Computed values

| Formula | Case | Method | Remark | Result |
|---|---|---|---|---|
| single gas-phase pair of neutral S and Xe atoms | lowest electronic state found, the interaction energy over the bare nuclei's repulsion | scalar-relativistic r2SCAN | not checked against measurements | Coulomb screening factor for atoms 2 Å apart 0.000349; Coulomb screening factor for atoms 2.2 Å apart 0.000154; Coulomb screening factor for atoms 2.4 Å apart 0.000115; Coulomb screening factor for atoms 2.6 Å apart 0.000121; Coulomb screening factor for atoms 2.8 Å apart 5.43e-05; Coulomb screening factor for atoms 3 Å apart 1.92e-05 |
| an isolated pair of neutral Sr and Sn atoms | lowest electronic state found, the interaction energy over the bare nuclei's repulsion | scalar-relativistic r2SCAN | not checked against measurements | Coulomb screening factor for atoms 0.7 Å apart 0.0246; Coulomb screening factor for atoms 0.8 Å apart 0.0170; Coulomb screening factor for atoms 0.9 Å apart 0.0118; Coulomb screening factor for atoms 1 Å apart 0.00846; Coulomb screening factor for atoms 1.1 Å apart 0.00621; Coulomb screening factor for atoms 1.2 Å apart 0.00462 |
| single gas-phase pair of neutral Li and Ca atoms | lowest electronic state found, the interaction energy over the bare nuclei's repulsion | scalar-relativistic r2SCAN | not checked against measurements | Coulomb screening factor for atoms 1.3 Å apart 0.0128; Coulomb screening factor for atoms 1.4 Å apart 0.0101; Coulomb screening factor for atoms 1.5 Å apart 0.00816; Coulomb screening factor for atoms 1.6 Å apart 0.00684; Coulomb screening factor for atoms 1.8 Å apart 0.00495; Coulomb screening factor for atoms 2 Å apart 0.00340 |
| an isolated pair of neutral As and Au atoms | lowest electronic state found, the interaction energy over the bare nuclei's repulsion | scalar-relativistic r2SCAN | not checked against measurements | Coulomb screening factor for atoms 1.4 Å apart 0.00114; Coulomb screening factor for atoms 1.5 Å apart 0.000717; Coulomb screening factor for atoms 1.6 Å apart 0.000423; Coulomb screening factor for atoms 1.8 Å apart 7.49e-05; Coulomb screening factor for atoms 2 Å apart -8.6e-05; Coulomb screening factor for atoms 2.2 Å apart -0.000150 |
| single gas-phase pair of neutral B and Re atoms | lowest electronic state found, the interaction energy over the bare nuclei's repulsion | scalar-relativistic r2SCAN | not checked against measurements; lacks spin-orbit coupling, which matters here | Coulomb screening factor for atoms 0.7 Å apart 0.0245; Coulomb screening factor for atoms 0.8 Å apart 0.0165; Coulomb screening factor for atoms 0.9 Å apart 0.0110; Coulomb screening factor for atoms 1 Å apart 0.00723; Coulomb screening factor for atoms 1.1 Å apart 0.00453; Coulomb screening factor for atoms 1.2 Å apart 0.00259 |
| single gas-phase pair of neutral Mg and Te atoms | lowest electronic state found, the interaction energy over the bare nuclei's repulsion | scalar-relativistic r2SCAN | not checked against measurements | Coulomb screening factor for atoms 1.2 Å apart 0.00621; Coulomb screening factor for atoms 1.3 Å apart 0.00460; Coulomb screening factor for atoms 1.4 Å apart 0.00341; Coulomb screening factor for atoms 1.5 Å apart 0.00248; Coulomb screening factor for atoms 1.6 Å apart 0.00175; Coulomb screening factor for atoms 1.8 Å apart 0.000691 |
| an isolated pair of neutral Al and W atoms | lowest electronic state found, the interaction energy over the bare nuclei's repulsion | scalar-relativistic r2SCAN | not checked against measurements | Coulomb screening factor for atoms 0.6 Å apart 0.0327; Coulomb screening factor for atoms 0.7 Å apart 0.0224; Coulomb screening factor for atoms 0.8 Å apart 0.0160 |
| single gas-phase pair of neutral Mo and Sb atoms | lowest electronic state found, the interaction energy over the bare nuclei's repulsion | scalar-relativistic r2SCAN | not checked against measurements | Coulomb screening factor for atoms 0.35 Å apart 0.0954; Coulomb screening factor for atoms 0.4 Å apart 0.0748; Coulomb screening factor for atoms 0.45 Å apart 0.0603; Coulomb screening factor for atoms 0.5 Å apart 0.0498; Coulomb screening factor for atoms 0.6 Å apart 0.0344; Coulomb screening factor for atoms 0.7 Å apart 0.0233 |
| an isolated pair of neutral Kr and Cd atoms | lowest electronic state found, the interaction energy over the bare nuclei's repulsion | scalar-relativistic r2SCAN | not checked against measurements | Coulomb screening factor for atoms 1.3 Å apart 0.00308; Coulomb screening factor for atoms 1.4 Å apart 0.00228; Coulomb screening factor for atoms 1.5 Å apart 0.00169; Coulomb screening factor for atoms 1.6 Å apart 0.00126; Coulomb screening factor for atoms 1.8 Å apart 0.000710; Coulomb screening factor for atoms 2 Å apart 0.000410 |
| an isolated pair of neutral Zr and Sb atoms | lowest electronic state found, the interaction energy over the bare nuclei's repulsion | scalar-relativistic r2SCAN | not checked against measurements | Coulomb screening factor for atoms 0.35 Å apart 0.0968; Coulomb screening factor for atoms 0.4 Å apart 0.0759; Coulomb screening factor for atoms 0.45 Å apart 0.0609; Coulomb screening factor for atoms 0.5 Å apart 0.0501; Coulomb screening factor for atoms 0.6 Å apart 0.0348; Coulomb screening factor for atoms 0.7 Å apart 0.0240 |
| single gas-phase pair of neutral V and In atoms | lowest electronic state found, the interaction energy over the bare nuclei's repulsion | scalar-relativistic r2SCAN | not checked against measurements; r2SCAN's free V atom has a configuration that isn't the lowest in CCSD(T) | Coulomb screening factor for atoms 1.6 Å apart 0.00130; Coulomb screening factor for atoms 1.8 Å apart 0.000573; Coulomb screening factor for atoms 2 Å apart 0.000161; Coulomb screening factor for atoms 2.2 Å apart -6.77e-05; Coulomb screening factor for atoms 2.4 Å apart -0.000185 |
| single gas-phase pair of neutral Al and In atoms | lowest electronic state found, the interaction energy over the bare nuclei's repulsion | scalar-relativistic r2SCAN | not checked against measurements | Coulomb screening factor for atoms 1.1 Å apart 0.00818; Coulomb screening factor for atoms 1.2 Å apart 0.00585; Coulomb screening factor for atoms 1.3 Å apart 0.00424; Coulomb screening factor for atoms 1.4 Å apart 0.00309; Coulomb screening factor for atoms 1.5 Å apart 0.00224; Coulomb screening factor for atoms 1.6 Å apart 0.00159 |
| single gas-phase pair of neutral Lu and Pt atoms | lowest electronic state found, the interaction energy over the bare nuclei's repulsion | scalar-relativistic r2SCAN | not checked against measurements; lacks spin-orbit coupling, which matters here | Coulomb screening factor for atoms 1.1 Å apart 0.00229; Coulomb screening factor for atoms 1.2 Å apart 0.00152; Coulomb screening factor for atoms 1.3 Å apart 0.000991; Coulomb screening factor for atoms 1.4 Å apart 0.000627; Coulomb screening factor for atoms 1.5 Å apart 0.000374; Coulomb screening factor for atoms 1.6 Å apart 0.000198 |
| an isolated pair of neutral C and Ti atoms | lowest electronic state found, the interaction energy over the bare nuclei's repulsion | scalar-relativistic r2SCAN | not checked against measurements; r2SCAN's free Ti atom has a configuration that isn't the lowest in CCSD(T) | Coulomb screening factor for atoms 0.6 Å apart 0.0609; Coulomb screening factor for atoms 0.7 Å apart 0.0391; Coulomb screening factor for atoms 0.8 Å apart 0.0246; Coulomb screening factor for atoms 0.9 Å apart 0.0150; Coulomb screening factor for atoms 1 Å apart 0.00864; Coulomb screening factor for atoms 1.1 Å apart 0.00429 |
| an isolated pair of neutral Lu and Os atoms | lowest electronic state found, the interaction energy over the bare nuclei's repulsion | scalar-relativistic r2SCAN | not checked against measurements | Coulomb screening factor for atoms 0.45 Å apart 0.0414; Coulomb screening factor for atoms 0.5 Å apart 0.0323; Coulomb screening factor for atoms 0.6 Å apart 0.0197; Coulomb screening factor for atoms 0.7 Å apart 0.0123; Coulomb screening factor for atoms 0.8 Å apart 0.00790; Coulomb screening factor for atoms 0.9 Å apart 0.00511 |
| isolated neutral Li–Li diatomic system | lowest electronic state found, the interaction energy over the bare nuclei's repulsion | scalar-relativistic r2SCAN | not checked against measurements | Coulomb screening factor for atoms 1.2 Å apart 0.0362; Coulomb screening factor for atoms 1.3 Å apart 0.0318; Coulomb screening factor for atoms 1.4 Å apart 0.0272; Coulomb screening factor for atoms 1.5 Å apart 0.0220; Coulomb screening factor for atoms 1.6 Å apart 0.0169; Coulomb screening factor for atoms 1.8 Å apart 0.00713 |
| single gas-phase pair of neutral Ar and Os atoms | lowest electronic state found, the interaction energy over the bare nuclei's repulsion | scalar-relativistic r2SCAN | not checked against measurements; lacks spin-orbit coupling, which matters here | Coulomb screening factor for atoms 1.6 Å apart 0.000878; Coulomb screening factor for atoms 1.8 Å apart 0.000439; Coulomb screening factor for atoms 2 Å apart 0.000240; Coulomb screening factor for atoms 2.2 Å apart 0.000120; Coulomb screening factor for atoms 2.4 Å apart 5.99e-05; Coulomb screening factor for atoms 2.6 Å apart 2.89e-05 |
| single gas-phase pair of neutral Cl and Sc atoms | lowest electronic state found, the interaction energy over the bare nuclei's repulsion | scalar-relativistic r2SCAN | not checked against measurements | Coulomb screening factor for atoms 0.15 Å apart 0.356; Coulomb screening factor for atoms 0.2 Å apart 0.273; Coulomb screening factor for atoms 0.25 Å apart 0.219; Coulomb screening factor for atoms 0.3 Å apart 0.177; Coulomb screening factor for atoms 0.35 Å apart 0.141; Coulomb screening factor for atoms 0.4 Å apart 0.114 |
| single gas-phase pair of neutral Rb and Lu atoms | lowest electronic state found, the interaction energy over the bare nuclei's repulsion | scalar-relativistic r2SCAN | not checked against measurements | Coulomb screening factor for atoms 0.8 Å apart 0.0115; Coulomb screening factor for atoms 0.9 Å apart 0.00810; Coulomb screening factor for atoms 1 Å apart 0.00576; Coulomb screening factor for atoms 1.1 Å apart 0.00417; Coulomb screening factor for atoms 1.2 Å apart 0.00302; Coulomb screening factor for atoms 1.3 Å apart 0.00222 |
| single gas-phase pair of neutral He and Sn atoms | lowest electronic state found, the interaction energy over the bare nuclei's repulsion | scalar-relativistic r2SCAN | not checked against measurements | Coulomb screening factor for atoms 0.35 Å apart 0.147; Coulomb screening factor for atoms 0.4 Å apart 0.119; Coulomb screening factor for atoms 0.45 Å apart 0.0972; Coulomb screening factor for atoms 0.5 Å apart 0.0808; Coulomb screening factor for atoms 0.6 Å apart 0.0578; Coulomb screening factor for atoms 0.7 Å apart 0.0424 |
| single gas-phase pair of neutral Rh and Hg atoms | lowest electronic state found, the interaction energy over the bare nuclei's repulsion | scalar-relativistic r2SCAN | not checked against measurements | Coulomb screening factor for atoms 2.6 Å apart -2.65e-05 |
| single gas-phase pair of neutral Be and Cd atoms | lowest electronic state found, the interaction energy over the bare nuclei's repulsion | scalar-relativistic r2SCAN | not checked against measurements | Coulomb screening factor for atoms 0.9 Å apart 0.0195; Coulomb screening factor for atoms 1 Å apart 0.0140; Coulomb screening factor for atoms 1.1 Å apart 0.0103; Coulomb screening factor for atoms 1.2 Å apart 0.00767; Coulomb screening factor for atoms 1.3 Å apart 0.00579; Coulomb screening factor for atoms 1.4 Å apart 0.00438 |
| single gas-phase pair of neutral Ar and Ba atoms | lowest electronic state found, the interaction energy over the bare nuclei's repulsion | scalar-relativistic r2SCAN | not checked against measurements | Coulomb screening factor for atoms 2 Å apart 0.000909; Coulomb screening factor for atoms 2.2 Å apart 0.000507; Coulomb screening factor for atoms 2.4 Å apart 0.000277; Coulomb screening factor for atoms 2.6 Å apart 0.000151; Coulomb screening factor for atoms 2.8 Å apart 8.63e-05; Coulomb screening factor for atoms 3 Å apart 5.48e-05 |
| single gas-phase pair of neutral Ge and Zr atoms | lowest electronic state found, the interaction energy over the bare nuclei's repulsion | scalar-relativistic r2SCAN | not checked against measurements | Coulomb screening factor for atoms 0.3 Å apart 0.133; Coulomb screening factor for atoms 0.35 Å apart 0.105; Coulomb screening factor for atoms 0.4 Å apart 0.0829; Coulomb screening factor for atoms 0.45 Å apart 0.0666; Coulomb screening factor for atoms 0.5 Å apart 0.0547; Coulomb screening factor for atoms 0.6 Å apart 0.0356 |
| single gas-phase pair of neutral Ne and Te atoms | lowest electronic state found, the interaction energy over the bare nuclei's repulsion | scalar-relativistic r2SCAN | not checked against measurements | Coulomb screening factor for atoms 0.5 Å apart 0.0677; Coulomb screening factor for atoms 0.6 Å apart 0.0465; Coulomb screening factor for atoms 0.7 Å apart 0.0334; Coulomb screening factor for atoms 0.8 Å apart 0.0244; Coulomb screening factor for atoms 0.9 Å apart 0.0172; Coulomb screening factor for atoms 1 Å apart 0.0119 |
| single gas-phase pair of neutral K and W atoms | lowest electronic state found, the interaction energy over the bare nuclei's repulsion | scalar-relativistic r2SCAN | not checked against measurements; lacks spin-orbit coupling, which matters here | Coulomb screening factor for atoms 1 Å apart 0.00711; Coulomb screening factor for atoms 1.1 Å apart 0.00508; Coulomb screening factor for atoms 1.2 Å apart 0.00365; Coulomb screening factor for atoms 1.3 Å apart 0.00265; Coulomb screening factor for atoms 1.4 Å apart 0.00192; Coulomb screening factor for atoms 1.5 Å apart 0.00140 |
| single gas-phase pair of neutral Fe and Xe atoms | lowest electronic state found, the interaction energy over the bare nuclei's repulsion | scalar-relativistic r2SCAN | not checked against measurements | Coulomb screening factor for atoms 1.3 Å apart 0.00298; Coulomb screening factor for atoms 1.4 Å apart 0.00213; Coulomb screening factor for atoms 1.5 Å apart 0.00153; Coulomb screening factor for atoms 1.6 Å apart 0.00110; Coulomb screening factor for atoms 1.8 Å apart 0.000575; Coulomb screening factor for atoms 2 Å apart 0.000296 |
| an isolated pair of neutral Al and Ir atoms | lowest electronic state found, the interaction energy over the bare nuclei's repulsion | scalar-relativistic r2SCAN | not checked against measurements | Coulomb screening factor for atoms 0.25 Å apart 0.163; Coulomb screening factor for atoms 0.3 Å apart 0.125; Coulomb screening factor for atoms 0.35 Å apart 0.0977; Coulomb screening factor for atoms 0.4 Å apart 0.0779; Coulomb screening factor for atoms 0.45 Å apart 0.0624; Coulomb screening factor for atoms 0.5 Å apart 0.0501 |
| single gas-phase pair of neutral O and As atoms | lowest electronic state found, the interaction energy over the bare nuclei's repulsion | scalar-relativistic r2SCAN | not checked against measurements | Coulomb screening factor for atoms 0.45 Å apart 0.0867; Coulomb screening factor for atoms 0.5 Å apart 0.0704; Coulomb screening factor for atoms 0.6 Å apart 0.0480; Coulomb screening factor for atoms 0.7 Å apart 0.0336; Coulomb screening factor for atoms 0.8 Å apart 0.0231; Coulomb screening factor for atoms 0.9 Å apart 0.0148 |
| single gas-phase pair of neutral P and Te atoms | lowest electronic state found, the interaction energy over the bare nuclei's repulsion | scalar-relativistic r2SCAN | not checked against measurements | Coulomb screening factor for atoms 0.6 Å apart 0.0458; Coulomb screening factor for atoms 0.7 Å apart 0.0323; Coulomb screening factor for atoms 0.8 Å apart 0.0226; Coulomb screening factor for atoms 0.9 Å apart 0.0162; Coulomb screening factor for atoms 1 Å apart 0.0119; Coulomb screening factor for atoms 1.1 Å apart 0.00888 |
| single gas-phase pair of neutral Ca and La atoms | lowest electronic state found, the interaction energy over the bare nuclei's repulsion | scalar-relativistic r2SCAN | not checked against measurements; r2SCAN's free La atom has a configuration that isn't the lowest in CCSD(T) | Coulomb screening factor for atoms 1.6 Å apart 0.00183; Coulomb screening factor for atoms 1.8 Å apart 0.000962; Coulomb screening factor for atoms 2 Å apart 0.000462; Coulomb screening factor for atoms 2.2 Å apart 0.000197; Coulomb screening factor for atoms 2.4 Å apart 5.72e-05; Coulomb screening factor for atoms 2.6 Å apart -4.14e-05 |
| single gas-phase pair of neutral Na and Ag atoms | lowest electronic state found, the interaction energy over the bare nuclei's repulsion | scalar-relativistic r2SCAN | not checked against measurements | Coulomb screening factor for atoms 0.5 Å apart 0.0679; Coulomb screening factor for atoms 0.6 Å apart 0.0460; Coulomb screening factor for atoms 0.7 Å apart 0.0321; Coulomb screening factor for atoms 0.8 Å apart 0.0230; Coulomb screening factor for atoms 0.9 Å apart 0.0167; Coulomb screening factor for atoms 1 Å apart 0.0121 |